DFT results

formula  space group  case  theory  electron affinity (EA) [eV]
rhombohedral CaCu2Si(11-20) surface  R-3m  4.1 Å film  MS0  3.67
monoclinic SrW2O6(010) surface  C2/m  4.4 Å film  hybrid DFT (HSE06)  3.34
tetragonal PbSn2SSe2(110) surface  I4/mmm  11.8 Å film  DFT-LDA  3.78
YAuO2  P63/mmc  (10-10) surface, 12.2 Å film  DFT-LDA  3.05
tetragonal Zr2N2O(101) surface  I4/mmm  7.5 Å film  r2SCAN+D3(BJ)-ATM+SOC  2.42
antifluorite Mg2C(110) surface  -  11.5 Å film  HISS  2.91
trigonal KGeVCl6(11-20) surface  P312  6.5 Å film  DFT (PBEsol)  4.56
CsRbHCl  R3m  (11-20) surface, 6.8 Å film  hybrid DFT (HSE06)  0.80
monoclinic AlVO4(001) surface  C2/m  12.1 Å film  hybrid DFT (HSE06)  4.60
monoclinic Cs5H4Br(100) surface  C2/m  13.2 Å film  hybrid DFT (HSE06)  0.59
orthorhombic BaLaNO(100) surface  Pca21  11.1 Å film  HISS  0.97
Rb3AuSn4  Pmmn  (100) surface, 7.1 Å film  HISS  1.90
Mg2ZnO3  Cmc21  (110) surface, 9.8 Å film  HSEsol  2.86
RbMgAgTe2  -  film, in (100) orientation,, about 9 Å thick, with Se for the outermost Te  LDA+SOC  3.16
Al4P3As  P3m1  (11-20) surface, 9.7 Å film  MS-PBEl  3.66
tetragonal Rb2ZrCl4Br2(101) surface  I4/m  17.9 Å film  GAM  3.40